Q: What does r2SCAN with HSE06's shift give for amorphous Ta0.54Ba0.25Zr0.21O2.02 (remark: a learned potential made the glass)?
A: The theoretical optical band gap (Tauc) is 5.06 eV and the index of refraction at 633 nm is 1.986.

Q: What does r2SCAN with HSE06's shift give for amorphous Te0.4Se0.33Ge0.27 (remark: a learned potential made the glass; this method failed a lab check: Tauc gap, between like materials)?
A: The theoretical optical band gap (Tauc) is 0.910 eV.

Q: What does r2SCAN with HSE06's shift give for amorphous Si0.48Te0.52Ox (remark: a learned potential made the glass)?
A: The theoretical optical band gap (Tauc) is 3.82 eV and the index of refraction at 633 nm is 1.856.

Q: What does r2SCAN with HSE06's shift give for amorphous Si0.47B0.27Al0.26O1.73 (remark: a learned potential made the glass)?
A: The theoretical optical band gap (Tauc) is 7.01 eV and the index of refraction at 633 nm is 1.490.